Simulation summary

compound, case, method, result
first intermediate in the cleavage of the Ti–O bond of the TiO2 cluster model Ti(OH)3-OTi(OH)3 by H3PO4 in aqueous solution, "no further explicit waters, etchant at 1 mol/L, a path on which the metal first binds the new group; at this point: with the bond whole and a new group other than water on the metal", B3LYP-D4/C-PCM, Ti-O bond distance (bond to the leaving group) 1.778 Å
gas-phase conversion of Ti(CH3O)2F2 to Ti(CH3O)3F via protonolysis by CH3OH with release of HF, -, ωB97X-D3(BJ), d(Ti–O) of the new bond in the first product 1.78 Å; Mayer bond index for the Ti-O bond formed in the first product 1.00; net atomic charge of Ti in the first product by Hirshfeld partitioning 0.69 e; length of the newly formed H–F bond in the second product 0.93 Å; Mayer bond order (MBO) of the newly formed H–F bond in the second product 0.97
second transition state for Ti–O bond cleavage in Ti(OH)3-OTi(OH)3 (TiO2 cluster model) by HF in aqueous solution, "3 further explicit waters, etchant at 1 mol/L, a path on which the metal first binds the new group; at this point: Ti-O breaks", B3LYP-D4/C-PCM, Ti-O bond distance (bond to the leaving group) 2.835 Å; magnitude of the imaginary frequency ν‡ 65 cm^-1
second transition state for Ti–O bond cleavage in Ti(OH)3-OTi(OH)3 (TiO2 cluster model) by HCl in aqueous solution, "3 further explicit waters, etchant at 1 mol/L, its parts already together, a path on which the metal first binds the new group; at this point: Ti-O breaks", B3LYP-D4/C-PCM, Ti-O bond distance (bond to the leaving group) 2.866 Å; magnitude of the imaginary frequency ν‡ 58 cm^-1
intermediate minimum along the reaction coordinate for Ti–O scission by H3PO4 in the water-solvated TiO2 model cluster Ti(OH)3-OTi(OH)3, "4 further explicit waters, etchant at 1 mol/L, a path on which the metal first binds the new group; at this point: with the bond whole and a new group other than water on the metal", B3LYP-D4/C-PCM, Ti-O bond distance (bond to the leaving group) 1.855 Å
fourth transition state in the aqueous cleavage of the Ti-O bond of TiF3-OSi(OH)3 (a cluster model of a silicate of Ti) by HF2⁻, "3 further explicit waters, etchant at 1 mol/L, a path on which the metal first binds the new group; at this point: Ti-O breaks", B3LYP-D4/C-PCM, Ti-O bond distance (bond to the leaving group) 3.115 Å; magnitude of the imaginary frequency ν‡ 70 cm^-1